DFT results

SrV(AsO4)2 [No. 12] by r2SCAN+U → elastic constant (C44) 57.0 GPa, elastic constant (C55) 44.4 GPa, elastic constant (C66) 46.7 GPa, elastic constant (C15) -20.6 GPa, elastic constant (C25) -16.0 GPa, elastic constant (C35) -10.5 GPa
CsCuZrS3 [Cmcm] by r²SCAN → elastic constant (C11) 113 GPa, elastic constant (C12) 18.4 GPa, elastic constant (C13) 15.9 GPa, elastic constant (C22) 57.7 GPa, elastic constant (C23) 19.1 GPa, elastic constant (C33) 138 GPa
LaPO [No. 63] by r²SCAN → elastic constant (C44) 39.3 GPa, elastic constant (C55) 58.6 GPa, elastic constant (C66) 38.7 GPa
C22H28N6O8Zn [P-1] by r2SCAN+rVV10 → elastic constant (C24) 1.8 GPa, elastic constant (C25) -0.2 GPa, elastic constant (C26) 0.8 GPa, elastic constant (C34) -5.8 GPa, elastic constant (C35) 31.1 GPa, elastic constant (C36) -10.0 GPa
LiAlMo2O8 (lithium aluminum molybdate) [No. 2] by r²SCAN → elastic constant (C24) -7.2 GPa, elastic constant (C25) 2.5 GPa, elastic constant (C26) -19.2 GPa, elastic constant (C34) 5.7 GPa, elastic constant (C35) 20.1 GPa, elastic constant (C36) -16.2 GPa
InSbSe4 [No. 10] by r2SCAN+rVV10 → elastic constant (C46) 1.0 GPa
CaLa2Au2 [No. 127] by r²SCAN (remark: elastically unstable) → elastic constant (C11) 57.9 GPa, elastic constant (C12) 60.7 GPa, elastic constant (C13) 44.4 GPa, elastic constant (C33) 70.5 GPa, elastic constant (C44) 17.0 GPa, elastic constant (C66) 15.5 GPa
In2Te2Se [No. 9] by r2SCAN+rVV10 → elastic constant (C44) 7.3 GPa, elastic constant (C55) 11.1 GPa, elastic constant (C66) 16.8 GPa, elastic constant (C15) 4.4 GPa, elastic constant (C25) -5.0 GPa, elastic constant (C35) -1.8 GPa
LiCaSi2 [Pnma] by r²SCAN → elastic constant (C44) 37.0 GPa, elastic constant (C55) 34.4 GPa, elastic constant (C66) 45.4 GPa
BiInSe2 [C2/m] by r2SCAN+rVV10 → elastic constant (C46) -3.5 GPa
NdNiIn4 [No. 63] by r²SCAN → elastic constant (C11) 123 GPa, elastic constant (C12) 42.6 GPa, elastic constant (C13) 63.7 GPa, elastic constant (C22) 125 GPa, elastic constant (C23) 53.3 GPa, elastic constant (C33) 106 GPa
KMnHP3O10 [No. 2] by r2SCAN+U → elastic constant (C24) 0.0 GPa, elastic constant (C25) -1.0 GPa, elastic constant (C26) -1.0 GPa, elastic constant (C34) 15.6 GPa, elastic constant (C35) -15.8 GPa, elastic constant (C36) -9.3 GPa